First-principles data

Q: What does PET-OMat-S (machine-learned potential) give for YAl$_{3}$N$_{4}$ (Cmmm, #65)?
A: The shear modulus (Hill average) is 134.3 GPa, the Young's modulus (Hill average) is 329.9 GPa, the Poisson's ratio (Hill average) is 0.228, the longitudinal speed of sound in a polycrystal is 9.066 km/s, the transverse speed of sound in a polycrystal is 5.380 km/s and the elastic Debye temperature is 820.4 K.

Q: What does SevenNet-0 (machine-learned potential) give for InAlO3 (R3)?
A: The shear modulus (Hill average) is 74.63 GPa, the Young's modulus (Hill average) is 191.1 GPa, the elastic constant C11 is 304.9 GPa, the elastic constant C12 is 124.7 GPa, the elastic constant C13 is 63.65 GPa and the elastic constant C33 is 222.6 GPa.

Task: estimate the rigid-ion Morse (force field) result for Sn$_{2}$GeSiO$_{8}$ (P2/m, #10).
Answer: shear modulus (Hill average) 129.2 GPa, Young's modulus (Hill average) 331.2 GPa, highest zone-centre vibration of the computed cell 927.8 cm⁻¹, Poisson's ratio (Hill average) 0.282, longitudinal speed of sound in a polycrystal 8.265 km/s and transverse speed of sound in a polycrystal 4.555 km/s

Task: estimate the DFT (PBEsol) result for ordered Si$_{0.75}$Ge$_{0.25}$ (P$\bar{4}$m2, #115).
Answer: shear modulus (Hill average) 58.42 GPa, Young's modulus (Hill average) 143.4 GPa, energy of mixing from Si and Ge in the Fd-3m structure 14.03 meV/atom, Poisson's ratio (Hill average) 0.228, longitudinal speed of sound in a polycrystal 7.266 km/s and transverse speed of sound in a polycrystal 4.316 km/s